Within MS2, Nb2Pd [I4/mcm] (-2.4% biaxial strain in the (001) plane, other dimensions held) is found to have a D(E) averaged from about 0.2 eV below to about 0.2 eV above E_F of 1.073 states/eV per atom.